compound & system & method & remark & result \\
\hline
non-crystalline In–Ga–Zn oxide with [In]:[Ga]:[Zn] = 5:1:3 & O atom (bonded to 1 In and 3 Zn; 2.74 Å from the defect) at interstitial H (charge +1; as a hydroxyl; nearest metals Zn at 2.3 Å, In at 2.6 Å, In at 2.7 Å, In at 2.8 Å and In at 2.9 Å) & r²SCAN & such values missed their lab check; a learned potential made the glass & NQCC C_Q for ¹⁷O -1.90 MHz; EFG asymmetry parameter η 0.52 \\
amorphous InGaZnO4 of low density (5.24 g/cm³) & O atom (bonded to 2 Ga and 1 Zn; 3.08 Å from the defect) at an O vacancy holding one H (charge -1; as H on metal; the missing O was bonded to 2 In and 2 Zn; nearest metals In at 1.7 Å, Zn at 1.8 Å, In at 2.1 Å, Zn at 2.3 Å and Ga at 3.4 Å) & LAK on r2SCAN geometries & such values missed their lab check; a learned potential made the glass; it may ionize in a larger cell; metals trap two of the electrons, and in HSE06 such forms are almost never as stable as charge +1 & NQCC C_Q for ¹⁷O 4.91 MHz \\
amorphous Ga2O3 & O atom (bonded to 3 Ga; 2.50 Å from the defect) at an O vacancy holding one H (charge -1; as H on metal; the missing O was bonded to 4 Ga; nearest metals Ga at 1.2 Å, Ga at 1.5 Å, Ga at 3.2 Å, Ga at 3.4 Å and Ga at 3.4 Å) & HSE06 on r2SCAN geometries & such values missed their lab check; a learned potential made the glass; metals trap two of the electrons, and in HSE06 such forms are almost never as stable as charge +1 & NQCC C_Q for ¹⁷O 6.03 MHz \\
amorphous Ga-Zn oxide (Ga:Zn = 2:1) & O atom (bonded to 2 Ga and 1 Zn; 2.64 Å from the defect) at an O vacancy holding one H (charge +1; as H on metal; the missing O was bonded to 3 Ga; nearest metals Ga at 1.9 Å, Ga at 2.4 Å, Ga at 2.6 Å, Ga at 3.0 Å and Zn at 3.3 Å) & HSE06 on r2SCAN geometries & such values missed their lab check; a learned potential made the glass; includes a lasting rearrangement of the glass & NQCC C_Q for ¹⁷O 4.95 MHz \\
amorphous In-Ga-Zn oxide (In:Ga:Zn = 1:3:2) & O atom (bonded to 1 In, 1 Ga and 1 Zn; 2.95 Å from the defect) at interstitial H (charge -1; as a hydroxyl; nearest metals Zn at 2.6 Å, In at 2.6 Å, In at 2.7 Å, Ga at 3.0 Å and Ga at 3.1 Å) & HSE06 on r2SCAN geometries & such values missed their lab check; a learned potential made the glass; metals trap two of the electrons, and in HSE06 such forms are almost never as stable as charge +1 & NQCC C_Q for ¹⁷O 4.99 MHz \\
non-crystalline In–Ga–Zn oxide with [In]:[Ga]:[Zn] = 3:2:1 & O atom (bonded to 3 In and 1 Zn; 3.39 Å from the defect) at an O vacancy holding one H (charge +1; as H on metal; the missing O was bonded to 2 In and 2 Ga; nearest metals Ga at 2.1 Å, In at 2.2 Å, In at 2.2 Å, Ga at 2.4 Å and In at 3.5 Å) & HSE06 on r2SCAN geometries & such values missed their lab check; a learned potential made the glass & NQCC C_Q for ¹⁷O 3.97 MHz \\
non-crystalline In–Ga–Zn oxide with [In]:[Ga]:[Zn] = 1:4:1 & O atom (bonded to 1 In and 2 Ga; 2.63 Å from the defect) at an O vacancy holding two H (charge +2; as one H on metal and a hydroxyl; the missing O was bonded to 1 In and 2 Ga; nearest metals Ga at 1.6 Å, Ga at 2.0 Å, In at 2.6 Å, Ga at 3.2 Å and Ga at 3.3 Å) & HSE06 on r2SCAN geometries & such values missed their lab check; a learned potential made the glass & NQCC C_Q for ¹⁷O 5.63 MHz \\
amorphous In-Ga-Zn oxide (In:Ga:Zn = 4:2:3) & O atom (bonded to 2 In and 2 Zn at 1.92 to 2.27 Å), defect-free, quenched sample 5 & r2SCAN with semicore states & such values missed their lab check; a learned potential made the glass & NQCC C_Q for ¹⁷O 3.57 MHz \\
amorphous In-Ga-Zn oxide (In:Ga:Zn = 10:1:1) & O atom (bonded to 3 In and 1 Zn at 1.97 to 2.43 Å), defect-free, quenched sample 3 & LAK on r2SCAN geometries & such values missed their lab check; a learned potential made the glass & NQCC C_Q for ¹⁷O 2.94 MHz \\
amorphous In-Zn-O with In:Zn = 5:1 & O atom (bonded to 3 In; 3.45 Å from the defect) at an O vacancy holding one H (charge +1; as H on metal; the missing O was bonded to 4 In; nearest metals In at 2.0 Å, In at 2.2 Å, In at 2.8 Å, In at 3.0 Å and In at 3.6 Å) & LAK on r2SCAN geometries & such values missed their lab check; a learned potential made the glass & NQCC C_Q for ¹⁷O 3.47 MHz \\
amorphous In-Zn-O with In:Zn = 1:3 & O atom (bonded to 2 In and 2 Zn; 2.88 Å from the defect) at an O vacancy holding one H (charge +1; as H on metal; the missing O was bonded to 2 In and 2 Zn; nearest metals In at 2.1 Å, Zn at 2.2 Å, In at 2.5 Å, Zn at 2.7 Å and Zn at 2.7 Å) & r²SCAN & such values missed their lab check; a learned potential made the glass & NQCC C_Q for ¹⁷O 3.80 MHz; EFG asymmetry parameter η 0.88 \\
amorphous In-Ga-O with In:Ga = 1:1 & O atom (bonded to 2 In and 2 Ga; 3.29 Å from the defect) at interstitial H (charge +1; as a hydroxyl; nearest metals Ga at 2.5 Å, Ga at 2.7 Å, In at 2.7 Å, In at 2.7 Å and Ga at 2.8 Å) & r²SCAN & such values missed their lab check; a learned potential made the glass; the sign means little, as η is near 1 & NQCC C_Q for ¹⁷O -2.27 MHz; EFG asymmetry parameter η 0.95 \\